Crystal & Symmetry & Case & Functional & Remark & Isotropic ²⁷Al HFCC [MHz] & Axial hyperfine coupling constant b of ²⁷Al with A∥ = a + 2b [MHz] \\
\hline
aluminum nitride & - & substitutional carbon impurity at the aluminum site, charge -2, spin 1/2, about Cs symmetry, nucleus: Al with 4 N at 1.89 to 1.98 Å and 1 C at 2.13 Å, 2.13 Å from the atom with the most spin, mean of 2 alike & DD-PBE0 on HSE06 geometries & this charge is never the stable one; the isotropic part lacks core polarization & -11.5 & 2.24 \\
α-Al2O3 & R-3c & Ge on Al's site next to a vacancy of O, charge -2, spin 1/2, about C1 symmetry, nucleus: Al with 5 O at 1.78 to 2.19 Å, 2.36 Å from the atom with the most spin & hybrid DFT (HSE06) & the isotropic part lacks core polarization & 99.0 & 5.90 \\